With PBE, we obtain for the C(N) defect (site 8 of 8) in Si5GeN8 [Pm, No. 6] (6.25% C doping) a net spin moment of the cell of 1 μB and a largest spin moment on one atom of 0.702 μB.

With PBE+D3(BJ), we obtain for the Sb(Te) defect in cinnabar cadmium telluride (1 of 12 replaced) (remark: doubtful) a substitution energy of 1.51 eV.

With PBEsol, we obtain for Mg2Cd2SSeTe2 [Pmm2, No. 25] a bulk modulus of 45 GPa.

Calculations on Ca substituting for Y (next to 12 Y) in LaY2 [P-6m2] (25% Ca) with revPBE yield a density of states within about 0.4 eV of the Fermi level of 1.685 states/eV per atom.

With PBE+D3(BJ), we obtain for the neutral v(Mo) defect in MoSSe [P6_3mc, No. 186] (periodic cell with 24 atoms) a mean outward shift of the defect site's first shell of neighbours of -0.036 Å and a largest shift of a host atom of 0.090 Å.

Calculations on Al3As2Sb [P3m1, No. 156] with PBE yield a calculated band gap of 0.58 eV.

Calculations on a nanosheet of ReWS4 [Pm, No. 6] (1L) with PBE+D3(BJ) yield a mean distance to the nearest neighbour of 2.393 Å, a height between the outermost atoms of 3.307 Å, a lattice constant a of 3.111 Å and a lattice constant b of 5.488 Å.

Calculations on the fcc aluminum(111) surface (d_slab = 16.2 Å) with MS2 yield a work function of 3.96 eV. In the lab, it shows a work function of 4.3 eV (single crystal, (111) face).

With PBE, we obtain for the NbSiC2(11-20) surface [R3m, No. 160] (d_slab = 8.0 Å) a work function of 3.98 eV.

Calculations on the Pb3Sn2S5(010) surface [C2/m, No. 12] (d_slab = 4.2 Å) with PBE yield a mean distance to the nearest neighbour of 2.672 Å, a distance between the film's outermost nuclei of 2.095 Å and a shortest distance between two atoms of 2.626 Å.

Calculations on a nanosheet of WMoSe4 [Pmmn, No. 59] (1L) with PBE+D3(BJ) (remark: doubtful) yield a mean electron mass of 0.68 m_e.

With r2SCAN, we obtain for the neutral Hg(i) defect in Hg3Zn3Se3Te2S [P31m, No. 157] (vs. pure elements, 36 atoms/cell) a defect formation energy of 1.80 eV.

With LDA, we obtain for the wurtzite H4NF(10-10) surface (d_slab = 3.8 Å) a surface energy of 0.23 J/m2.

Calculations on W2Mo5 [C2/m, No. 12] with PBE yield a shortest distance between two atoms of 2.740 Å.

With PBEsol, we obtain for Na3CoF6 (sodium hexafluorocobaltate(III)) [Fm-3m, No. 225] a largest spin moment on one atom of 3.100 μB.

With LDA, we obtain for MnS2 (manganese disulfide) [Pa-3, No. 205] (remark: doubtful: the average over energy may be far from the value at the Fermi level itself, and can even change the other way) a density of states within about 0.4 eV of the Fermi level of 0.697 states/eV per atom.

Calculations on Mg3ZnTeSe3 [Imma, No. 74] with PBEsol yield an energy of formation of -0.91 eV/atom.

With rVV10, we obtain for a sheet of 3R-MoSe2 [R3m] (4 layers) (remark: doubtful) an ionization energy of 5.20 eV.

With PBE, we obtain for BaSi (barium monosilicide) [Cmcm, No. 63] a density of states within about 0.2 eV of the Fermi level of 0.304 states/eV per atom.

With revPBE, we obtain for the (11-20) surface of GaAl3N3P [P3m1] (6.6 Å film) an ionization energy of 4.81 eV.

Calculations on the InGaAl2P4(010) surface [Cm, No. 8] (d_slab = 7.9 Å) with LAK (remark: doubtful: it includes the strain energy of another functional's geometry) yield a surface energy of 0.91 J/m2.

With PBE+D3(BJ), we obtain for La2C2IBr [Cm, No. 8] a density of states within about 0.2 eV of the Fermi level of 0.330 states/eV per atom.

Calculations on the ZnNiTe2(10-10) surface [P-3m1, No. 164] (d_slab = 14.6 Å) with r2SCAN yield a calculated band gap of 0.00 eV.

Calculations on the neutral Ge(Pt) defect (site 3 of 5) in Pt7PdGeSi7 [Pm, No. 6] (periodic cell with 32 atoms) with SCAN yield a density of states within about 0.4 eV of the Fermi level of 0.272 states/eV per atom.

With PBE, we obtain for a nanosheet of In4AlGaSe6 (remark: doubtful: it includes the strain energy of another functional's geometry) an energy of formation of -0.56 eV/atom.

With revPBE, we obtain for LiAg [P4/mmm, No. 123] (remark: doubtful: the cell and its end members may not have kept one structure) an energy of mixing from Li and Ag in the Fm-3m structure of -223.1 meV/atom.

With PBEsol, we obtain for the (001) surface of alpha-CsReO4 [I41/amd] (7.3 Å film) an ionization energy of 7.38 eV.

Calculations on the (11-20) surface of CdHgSSe [R3m] (6.4 Å film) with PBEsol yield a calculated smallest direct gap of 1.084 eV.

Calculations on a neutral As-on-In antisite in In2AlAs3 [I-4m2] (30-atom cell, from the pure elements) with r2SCAN (remark: doubtful: it includes the strain energy of another functional's geometry) yield a defect formation energy of 2.09 eV.

Calculations on the neutral v(P) defect in Al3PAs2 [I-4m2, No. 119] (periodic cell with 30 atoms) with r2SCAN yield a mean outward shift of the defect site's first shell of neighbours of -0.156 Å and a largest shift of a host atom of 0.179 Å.

Calculations on the CoFe(11-20) surface [P-6m2, No. 187] (d_slab = 5.0 Å) with MEAM (force field) yield a surface energy of 2.30 J/m2.

Calculations on the C(N) defect (site 2 of 2) in β-tin(IV) nitride [P6_3/m, No. 176] (1 of 16 replaced) with PBEsol yield a net spin moment of the cell of 0.984 μB and a largest spin moment on one atom of 0.367 μB.